Formula & Case & Functional & Remark & Result \\
\hline
F on O's site in amorphous In-Ga-Zn oxide (In:Ga:Zn = 4:1:1) & at an O site originally bonded to Ga at 1.98 Å, In at 2.11 Å, In at 2.23 Å, In at 2.43 Å, Fermi level at the conduction band minimum, against ½F2 and ½O2 & HSE06 (relaxed in HSE06) & a learned potential made the glass; not checked against measurements; one site in one model; includes a lasting rearrangement of the glass & formation energy at charge -1 0.45 eV \\
freestanding (111)-oriented HfO$_{2}$ thin film 3 cation layers thick, cut from the ferroelectric orthorhombic Pca2_1 phase & top and bottom surfaces each with 4 adsorbed H$_{2}$O per 45 Å² cell, polar direction c & r2SCAN+rVV10 & not checked against measurements & average nearest-neighbour bond length in cation plane 1 starting from the polarisation's positive face 2.117 Å; average nearest-neighbour bond length in cation plane 2 starting from the polarisation's positive face 2.122 Å; average nearest-neighbour bond length in cation plane 3 starting from the polarisation's positive face 2.126 Å \\